Q: What does LDA give for Cr1 Mn1 Te2(110) surface (P4/mmm, no. 123) (8.6 Å thick)?
A: The magnetic moment per atom is 2.16 μB/atom.

Task: estimate the SevenNet-0 (machine-learned potential) result for tetragonal CsO₂(100) surface (6.7 Å thick).
Answer: surface energy σ 0.16 J m⁻²

Task: estimate the PBEsol result for monoclinic Ag₂CO₃(001) surface (9.8 Å thick).
Answer: E_vac − E_VBM 6.15 eV

Q: What does LAK give for Al1 As1 Ga2 Sb2(010) surface (Imm2, no. 44) (8.5 Å thick)?
A: The calculated electronic band gap is 0.99 eV.

Task: estimate the PBE result for the (11-20) surface of Ti2NCl (P-6m2) (6.0 Å film).
Answer: calculated electronic band gap 0.00 eV

Q: What does PBEsol give for Ce1 Cu2 Ge2(100) surface (I4/mmm, no. 139) (4.1 Å thick)?
A: The spin polarization around the Fermi energy is 79.10 % and the maximum atom-resolved spin moment is 0.706 μ_B.

Task: estimate the optB88-vdW result for a neutral Si monovacancy (V_Si) (4-fold site) in C1 Ge1 Si2 (Pmn2₁, no. 31) (supercell of 32 atoms).
Answer: mean density of states in a window of roughly ±0.4 eV centred on E_F 0.094 states/eV per atom

Q: What does HSE06 give for Si substituting for C in a sheet of C (3.12% Si) (remark: doubtful)?
A: The electron affinity (EA) is 4.36 eV.

Task: estimate the PBEsol result for a neutral C vacancy (next to 3 Ta and 3 W) in Ta3WC2 (P3m1) (24-atom cell, from the pure elements).
Answer: defect formation energy 2.66 eV

Task: estimate the PBEsol+D3 result for zincblende TlBi(110) surface (4.8 Å thick).
Answer: E_vac − E_VBM 4.13 eV

Task: estimate the PET-MAD-S 1.6+D3(BJ) (machine-learned potential) result for As1 In3 P2 (Imm2, no. 44).
Answer: elastic-constant Debye temperature T_D 261.7 K

Task: estimate the PET-OMat-S (machine-learned potential) result for Nb1 O4 V1 (Cmmm, no. 65).
Answer: V/N 11.6 Å^3/atom

Task: estimate the PBE result for HfTiSi8C10 (Cm).
Answer: calculated electronic band gap 1.03 eV

Task: estimate the PBEsol result for C2 N3 Ti5(100) surface (C2/m, no. 12) (6.7 Å thick).
Answer: average nearest-neighbor distance ⟨d_NN⟩ 2.001 angstrom, extent of the slab's atomic coordinates along the surface normal 6.027 angstrom and min. internuclear distance 1.938 angstrom

As measured, Cs2O (R-3m) has an electron affinity of 0.6 eV (n-type).
Q: What does optB88-vdW give for anti-CdCl2-type Cs₂O(112̄0) surface (8.2 Å thick)?
A: The electron affinity (EA) is 1.71 eV.

Q: What does PBEsol give for AlIn3 (Pm-3m) (remark: doubtful: the cell and its end members may not have kept one structure)?
A: The mixing energy relative to Al and In in the Fm3̄m structure is 107.6 meV atom⁻¹.

Task: estimate the PBEsol result for a neutral Mo monovacancy (V_Mo) (next to 3 S and 3 Te) in a sheet of Mo3 S4 Te2 (27-atom supercell, referenced to the pure elements) (remark: doubtful).
Answer: defect formation energy 5.31 eV

Q: What does revTPSS give for alpha-PbF₂(001) surface (Pnma, no. 62) (11.5 Å thick)?
A: The electron affinity (EA) is 1.82 eV.

Task: estimate the LDA result for Au1 Hg3 S2 (Pmma, no. 51).
Answer: V/N 20.9 Å^3/atom

Q: What does PBEsol give for As1 Ga1 In1 N1 (P3m1, no. 156)?
A: The lattice parameter along the a axis is 3.751 angstrom, the unit-cell parameter c is 6.189 angstrom, the volumetric mass density is 6.022 g/cm3, the average nearest-neighbor distance ⟨d_NN⟩ is 2.131 angstrom and the min. internuclear distance is 1.945 angstrom.

Q: What does r²SCAN give for a Bi substitutional on Sn (Bi_Sn) in rocksalt SnP (Fm3̄m, no. 225) (1 of 16 replaced)?
A: The lattice parameter along the a axis is 5.570 angstrom, the mean distance between the dopant and its 6 nearest neighbours is 2.844 angstrom and the per-atom volume change ΔV/V_0 is 1.031 %.

Task: estimate the PBE result for Cs1 F1 La1 N1(112̄0) surface (R3m, no. 160) (7.7 Å thick).
Answer: average nearest-neighbor distance ⟨d_NN⟩ 2.462 angstrom, extent of the slab's atomic coordinates along the surface normal 7.231 angstrom and min. internuclear distance 2.184 angstrom

Task: estimate the LDA result for an atomically thin sheet of Cd1 Pb1 Te2 (R3m, no. 160) (2L).
Answer: cleavage energy 0.23 J m⁻²

Experimentally, bulk Si3N4 (γ, spinel, Fd-3m) has a band gap of 5.05 eV.
Task: estimate the PBE0@PBE result for the (0001) surface of β-Si3N4 (P63/m) (5.9 Å film).
Answer: calculated direct gap E_g,dir 4.366 eV

Task: estimate the r²SCAN result for Mg1 S2 Se2 Zn3(112̄0) surface (P3m1, no. 156) (6.0 Å thick) (remark: doubtful: it includes the strain energy of another functional's geometry).
Answer: surface energy σ 0.46 J m⁻²

Q: What does PBEsol give for Ag1 Pr1 Sc1 Zn1 (P4mm, no. 99)?
A: The lattice parameter along the a axis is 3.329 angstrom, the unit-cell parameter c is 7.498 angstrom, the volumetric mass density is 7.178 g/cm3, the average nearest-neighbor distance ⟨d_NN⟩ is 2.914 angstrom and the min. internuclear distance is 2.827 angstrom.

Q: What does r2SCAN0 give for C5 Si4 Sn1 (R3m, no. 160)?
A: The calculated maximum gap around the Fermi energy is 2.813 eV and the calculated ε(lowest unoccupied) − ε(highest occupied) is 2.813 eV.

Measurements on bulk AgGaS2 (chalcopyrite, I-42d) find a band gap of 2.69 eV (300 K, direct).
Q: What does rSCAN give for chalcopyrite AgGaS₂(110) surface (I4̄2d, no. 122) (8.2 Å thick)?
A: The calculated electronic band gap is 1.91 eV.

Task: estimate the r²SCAN result for a neutral Li interstitial in ScYSi2O7 (C2) (33-atom cell).
Answer: net magnetic moment of the simulation cell (spin only) 1 μ_B and maximum atom-resolved spin moment 0.357 μ_B

Task: estimate the SevenNet-l3i5 (machine-learned potential) result for a neutral Bi monovacancy (V_Bi) in β-Bi₂Ti₄O₁₁ (34-atom supercell, referenced to the pure elements).
Answer: defect formation energy 5.77 eV

Task: estimate the revTPSS result for Al1 As3 Ga1 In1(112̄0) surface (P3m1, no. 156) (4.1 Å thick).
Answer: calculated electronic band gap 1.74 eV

Q: What does PBE+D3(BJ) give for a Bi substitutional on Se (Bi_Se) (site 3 of 5) in S1 Se5 Ti2 Zr1 (P3m1, no. 156) (dopant: Bi, 20%)?
A: The lattice parameter along the a axis is 3.542 angstrom, the unit-cell parameter c is 18.41 angstrom, the mean distance between the dopant and its 3 nearest neighbours is 3.026 angstrom and the per-atom volume change ΔV/V_0 is 4.008 %.